Calculations on a Zn atom (bonded to 4 O; 3.53 Å from the defect) at interstitial H (charge +1; as a hydroxyl; nearest metals In at 2.6 Å, Zn at 2.6 Å, In at 2.6 Å, Ga at 2.7 Å and Zn at 2.9 Å) in non-crystalline InGaZnO4 formed by cooling at 3 kelvin per picosecond with HSE06 on r²SCAN geometries (remark: such values missed their lab check; a learned potential made the glass; includes a lasting rearrangement of the glass) yield a quadrupole coupling C_Q of ⁶⁷Zn of 13.8 MHz.
Calculations on a Zn atom (bonded to 4 O; 2.90 Å from the defect) at an O vacancy holding one H (charge -1; as H on metal; the missing O was bonded to 2 Ga and 2 Zn; nearest metals Ga at 1.5 Å, Ga at 1.6 Å, Zn at 1.9 Å, Zn at 2.4 Å and Zn at 2.9 Å) in amorphous oxide of Ga and Zn in the atomic ratio 1:1 with LAK on r²SCAN geometries (remark: such values missed their lab check; a learned potential made the glass; metals trap two of the electrons, and in HSE06 such forms are almost never as stable as charge +1) yield a quadrupole coupling C_Q of ⁶⁷Zn of 23.5 MHz.
Calculations on a Zn atom (neighbours O at 1.93, 1.94, 1.94 and 2.33 Å; nearest metal Ga at 2.82 Å; 2.37 Å from the defect) at an O vacancy (charge +2; the missing O was bonded to 2 Ga and 1 Zn; nearest metals Ga at 2.1 Å, Zn at 2.4 Å, Zn at 3.1 Å, Ga at 3.2 Å and Zn at 3.5 Å) in In-Ga-Zn oxide (amorphous, 1:1:2 metal atomic ratio) with HSE06 on r²SCAN geometries (remark: such values missed their lab check; a learned potential made the glass) yield a quadrupole coupling C_Q of ⁶⁷Zn of 39.0 MHz and a field-gradient asymmetry η of 0.23.
With r²SCAN, we obtain for a Zn atom (bonded to 4 O at 1.95 to 2.05 Å) (the higher in coupling of 2 such) in amorphous oxide of In and Zn in the atomic ratio 1:3 (no defects, quench #4) (remark: such values missed their lab check; a learned potential made the glass) a quadrupole coupling C_Q of ⁶⁷Zn of 18.7 MHz and a field-gradient asymmetry η of 0.80.
Calculations on a Zn atom (bonded to 4 O at 1.91 to 2.15 Å) in amorphous In-Ga-Zn oxide (In:Ga:Zn = 4:1:1) (defect-free, quenched sample 2) with HSE06 on r²SCAN geometries (remark: such values missed their lab check; a learned potential made the glass) yield a quadrupole coupling C_Q of ⁶⁷Zn of 35.0 MHz.
Calculations on a Zn atom (bonded to 4 O and 1 H; to 4 O without the defect; 2.22 Å from the defect) at an O vacancy holding one H (charge -1; as H on metal; the missing O was bonded to 2 Ga and 2 Zn; nearest metals Ga at 1.3 Å, Zn at 1.8 Å, Zn at 2.0 Å, Zn at 3.1 Å and Ga at 3.6 Å) in amorphous In-Ga-Zn oxide (In:Ga:Zn = 1:3:6) with r²SCAN (remark: such values missed their lab check; a learned potential made the glass; metals trap two of the electrons, and in HSE06 such forms are almost never as stable as charge +1; includes a lasting rearrangement of the glass) yield a quadrupole coupling C_Q of ⁶⁷Zn of 21.6 MHz and a field-gradient asymmetry η of 0.72.
Calculations on a Zn atom (bonded to 4 O; 3.95 Å from the defect) at an O vacancy holding one H (charge +1; as H on metal; the missing O was bonded to 1 In, 1 Ga and 1 Zn; nearest metals In at 1.8 Å, Zn at 2.5 Å, Ga at 2.6 Å, In at 3.2 Å and Zn at 3.4 Å) in In-Ga-Zn oxide (amorphous, 1:1:4 metal atomic ratio) with LAK on r²SCAN geometries (remark: such values missed their lab check; a learned potential made the glass) yield a quadrupole coupling C_Q of ⁶⁷Zn of 11.6 MHz.
Calculations on a Zn atom (bonded to 4 O; 2.83 Å from the defect) at an O vacancy holding two H (charge +2; as one H on metal and a hydroxyl; the missing O was bonded to 1 In and 3 Zn; nearest metals In at 2.0 Å, Zn at 2.1 Å, Zn at 2.3 Å, Zn at 2.8 Å and Zn at 3.1 Å) in In-Ga-Zn oxide (amorphous, 3:1:1 metal atomic ratio) with HSE06 on r²SCAN geometries (remark: such values missed their lab check; a learned potential made the glass) yield a quadrupole coupling C_Q of ⁶⁷Zn of 22.7 MHz.
With LAK on r²SCAN geometries, we obtain for a Zn atom (bonded to 4 O; 3.40 Å from the defect) at interstitial H (charge -1; as H on metal; nearest metals Zn at 1.7 Å, Zn at 1.7 Å, In at 2.7 Å, In at 3.2 Å and Zn at 3.4 Å) in In-Ga-Zn oxide (amorphous, 2:1:2 metal atomic ratio) (remark: such values missed their lab check; a learned potential made the glass; usually not the lowest form at this charge) a quadrupole coupling C_Q of ⁶⁷Zn of 25.2 MHz.
With r²SCAN with semicore states, we obtain for a Zn atom (bonded to 4 O at 1.91 to 2.12 Å) in In-Ga-Zn oxide (amorphous, 4:2:3 metal atomic ratio) (no defects, quench #5) (remark: such values missed their lab check; a learned potential made the glass) a quadrupole coupling C_Q of ⁶⁷Zn of 28.1 MHz.
Calculations on a Zn atom (bonded to 5 O; 3.08 Å from the defect) at an O vacancy (charge +2; the missing O was bonded to 1 In and 2 Zn; nearest metals Zn at 2.2 Å, Zn at 2.3 Å, In at 2.4 Å, Zn at 3.1 Å and In at 3.1 Å) in In-Ga-Zn oxide (amorphous, 2:1:3 metal atomic ratio) with r²SCAN (remark: such values missed their lab check; a learned potential made the glass; the sign means little, as η is near 1) yield a quadrupole coupling C_Q of ⁶⁷Zn of -19.9 MHz and a field-gradient asymmetry η of 0.91.
Calculations on a Zn atom (bonded to 5 O at 1.96 to 2.21 Å) in amorphous In-Zn oxide (In:Zn = 1:2) (defect-free, quenched sample 1) with LAK on r²SCAN geometries (remark: such values missed their lab check; a learned potential made the glass) yield a quadrupole coupling C_Q of ⁶⁷Zn of 12.9 MHz.
Calculations on a Zn atom (bonded to 4 O; to 5 O without the defect; 2.26 Å from the defect) at an O vacancy holding two H (charge +2; as one H on metal and a hydroxyl; the missing O was bonded to 2 In and 1 Zn; nearest metals In at 2.0 Å, In at 2.1 Å, Zn at 2.3 Å, In at 3.2 Å and Zn at 3.3 Å) in In-Ga-Zn oxide (amorphous, 5:1:3 metal atomic ratio) with HSE06 on r²SCAN geometries (remark: such values missed their lab check; a learned potential made the glass) yield a quadrupole coupling C_Q of ⁶⁷Zn of -28.2 MHz.
Calculations on a Zn atom (bonded to 4 O; 3.89 Å from the defect) at an O vacancy holding one H (charge +1; as H on metal; the missing O was bonded to 3 In and 1 Zn; nearest metals Zn at 1.8 Å, In at 2.1 Å, In at 2.3 Å, In at 2.6 Å and In at 3.4 Å) in amorphous oxide of In and Zn in the atomic ratio 2:1 with HSE06 on r²SCAN geometries (remark: such values missed their lab check; a learned potential made the glass) yield a quadrupole coupling C_Q of ⁶⁷Zn of -18.0 MHz.
With r²SCAN with semicore states, we obtain for a Zn atom (bonded to 4 O at 1.89 to 2.05 Å) (the higher in coupling of 2 such) in amorphous oxide of Ga and Zn in the atomic ratio 1:2 (no defects, quench #1) (remark: such values missed their lab check; a learned potential made the glass; the sign means little, as η is near 1) a quadrupole coupling C_Q of ⁶⁷Zn of 28.3 MHz.
Calculations on a Zn atom (bonded to 3 O; to 4 O without the defect; 1.80 Å from the defect) at an O vacancy (charge 0; the missing O was bonded to 1 In, 1 Ga and 2 Zn; nearest metals In at 1.5 Å, Ga at 1.8 Å, Zn at 1.8 Å, Zn at 2.8 Å and Ga at 3.7 Å) in In-Ga-Zn oxide (amorphous, 2:1:1 metal atomic ratio) with r²SCAN (remark: such values missed their lab check; a learned potential made the glass) yield a quadrupole coupling C_Q of ⁶⁷Zn of -18.5 MHz and a field-gradient asymmetry η of 0.88.